Q: What does MACE-MPA-0 (machine-learned potential) give for HfGeSi2O8 (space group Imm2) (1 + 1 superlattice)?
A: The enthalpy of formation is -2.65 eV per atom.

Task: estimate the PBE+D3(BJ) result for a 2D sheet of copper(I) iodide (two layers, parallel, I over Cu).
Answer: conduction band minimum below the vacuum level 2.83 eV

Task: estimate the GGA-PBE result for Ga2Pd2La (space group P4/nmm).
Answer: density of states within about 0.4 eV of the Fermi energy 0.699 states/eV per atom

Q: What does LDA give for a 2D sheet of MoSeTe (two layers, parallel, Se over Te) (remark: doubtful)?
A: The conduction band minimum below the vacuum level is 3.65 eV.

Task: estimate the r²SCAN result for SnBiPt2 (space group P-6m2).
Answer: enthalpy of formation -0.41 eV per atom

Q: What does SevenNet-l3i5 (machine-learned potential) give for Rb4KNaAu2O2 (space group P4/mmm) (2 + 2 superlattice)?
A: The volume per atom is 31.6 A^3/atom.

Q: What does GGA-PBEsol give for ZnGaSb (space group F-43m)?
A: The mass per unit volume is 6.279 g/cm³, the mean nearest-neighbor separation is 2.805 angstrom, the length of lattice vector a is 6.477 angstrom and the average distance from Ga to its 8 nearest neighbors is 2.805 angstrom.

Q: What does LDA give for a 2D sheet of vanadium ditelluride (two layers, turned 180°, Te over a hollow)?
A: The calculated Eg is 0.00 eV.

Task: estimate the r2SCAN+D3(BJ) result for a sheet of CdCl2 (two layers, parallel, Cl over Cd).
Answer: conduction band minimum below the vacuum level 3.89 eV

Q: What does HSE06@PBE give for a sheet of InGaSSe (two layers, turned 180°, S over Ga) (remark: doubtful)?
A: The VBM depth below vacuum is 5.71 eV.

Task: estimate the GGA-PBE result for MoGeSi (space group Cmmm).
Answer: density of states within about 0.4 eV of the Fermi energy 0.197 states/eV per atom

Task: estimate the PET-OMAD-S (machine-learned potential) result for Zn2HgCdS2Se2 (space group P3m1) (3 + 3 superlattice).
Answer: enthalpy of formation -0.55 eV per atom